1. Li6CoMnN4 in I222, No. 23: WC (remark: doubtful) bulk modulus 111 GPa
2. AgCu4Al5 in C2/m: PET-OMat-S (machine-learned potential) bulk modulus 101 GPa
3. face-centered cubic Rh: SCAN bulk modulus 296 GPa [experiment: bulk modulus 270.4 GPa (300 K)]
4. Ga3P2Sb in P3m1, No. 156: MACE-MPA-0 (machine-learned potential) bulk modulus 65 GPa
5. RuSe2 in P6_3/mmc, No. 194: r2SCAN+D3(BJ)-ATM bulk modulus 50 GPa
6. Al3P2As in Imm2, No. 44: PET-OMat-S (machine-learned potential) bulk modulus 77 GPa
7. InB5N5P in Cm, No. 8: PET-MAD-S 1.6+D3(BJ) (machine-learned potential) bulk modulus 75 GPa
8. HfZr2N3 in Cmmm, No. 65: PET-OMat-S (machine-learned potential) bulk modulus 244 GPa